Computed values

* monoclinic K8LiAlP4 (C2/m), +0.5% biaxial strain in the (010) plane: PBE longest P bond length in the first coordination shell 2.352 Å, strain perpendicular to the (010) plane -0.273 %
* orthorhombic HfPtSi4 (Amm2): RPBE calculated bandgap 0.00 eV
* HfNiSi (F-43m): SCAN (remark: without LO-TO splitting) highest optical phonon frequency at Γ 309 cm-1
* tetragonal FeCo6Pt (P4/mmm): PBE DOS near EF (about ±0.2 eV) 1.150 states/eV per atom, near-EF spin polarization -66.96 %, maximum spin magnetic moment on a single atom 2.563 μB
* cubic YTi4Cu3O12 (Im-3), +1.6% uniaxial strain along [111], other dimensions held: PBEsol calculated bandgap 0.00 eV
* orthorhombic Co3Al2GeO8 (Imm2): r²SCAN (remark: doubtful) mean atomic volume 9.8 Å3/atom
* hexagonal silicon(IV) oxide (P6322), +1.5% biaxial strain in the (11-20) plane: PBE (remark: doubtful) hole conductivity effective mass (directional harmonic mean) 1.731 m0
* tetragonal MgSn5O6 (P4mm), +2.4% biaxial strain in the (001) plane: revPBE+D3 hole conductivity effective mass (directional harmonic mean) 1.643 m0
* monoclinic ordered Sn0.25Ge0.5Si0.25 (Cm), Cm order with 50% unlike pairs: PBE density 4.699 g cm⁻³, mean NN distance 2.506 Å, a-axis lattice constant 13.84 Å, lattice constant b 4.176 Å, c 7.253 Å, lattice angle β of the conventional cell 99.91 degrees
* monoclinic HfGeSi (C2/c): PET-OMat-S (machine-learned potential) min. optical phonon freq. at Γ (imag. as negative) 102.4 cm-1
* cubic tripotassium arsenide (Fm-3m): HSE06@PBE calculated bandgap 1.34 eV
* cubic LaBiAl2O6 (Fm-3m): RPBE formation energy per atom -2.40 eV/atom
* orthorhombic TiW2NbSi4 (Pmm2), -1% uniaxial strain along [010]: r²SCAN DOS near EF (about ±0.2 eV) 0.466 states/eV per atom, strain energy per atom 1.108 meV atom⁻¹, uniaxial stress σ (positive in tension) -1.834 GPa
* Ni3B (R-3c): SevenNet-0 (machine-learned potential) (remark: without LO-TO splitting) highest optical phonon frequency at Γ 598 cm-1
* BN (P-6m2): GFN1-xTB (tight binding) polycrystalline shear modulus in the Voigt-Reuss-Hill approximation 78.57 GPa, VRH Young's modulus 195.0 GPa, C11 836.8 GPa, C12 238.6 GPa, C13 0.99 GPa, C33 10.41 GPa; vs observed: BN (cubic, F-43m): shear modulus 409 GPa (isotropic average); BN (phase not stated): Young's modulus 83 GPa (ceramic, hot pressed, about 5% porosity)
* trigonal MnFeTe2 (P-3m1), +1% biaxial strain in the (0001) plane: MACE-MPA-0 (machine-learned potential) mean atomic volume 21.0 Å3/atom
* orthorhombic Pb2HfTiO6 (Pmm2): SevenNet-0+D3(BJ) (machine-learned potential) mean atomic volume 13.6 Å3/atom
* D022 NbPd3 (I4/mmm), +1.6% biaxial strain in the (100) plane: AM05 DOS near EF (about ±0.2 eV) 0.474 states/eV per atom, average Fermi velocity 4.515 10⁵ m/s
* tetragonal SrCuNiAs2 (I-4m2): PBE DOS near EF (about ±0.2 eV) 0.446 states/eV per atom
* GeBiSbTe4, sheet, +2% uniaxial strain in its plane, at right angles to a shortest lattice vector, other dimensions held: HSE06 (remark: doubtful) E_vac − E_CBM 5.11 eV
* CuPt-ordered InAlP2 (R3m): PBE+SOC calculated bandgap 1.37 eV; vs observed: Al0.5In0.5P (alloy, F-43m): smallest direct gap 2.61 eV (film, 6e+17 carriers per cm³, p-type cladding layer in laser structure, photoreflectance)
* 2H-gallium monophosphide: LDA hole conductivity effective mass (directional harmonic mean) 0.221 m0; vs observed: GaP (cubic, F-43m): hole mass 0.6 m_e
* monoclinic Na4FeO3 (Cc), +1% uniaxial strain along [001]: r²SCAN maximum spin magnetic moment on a single atom 3.492 μB, strain energy per atom 0.364 meV atom⁻¹, uniaxial stress σ (positive in tension) 0.667 GPa
* orthorhombic ordered Mg0.375Zn0.625O (Amm2): HSE06@PBE calculated smallest valence-to-conduction band gap at the same k-point 3.344 eV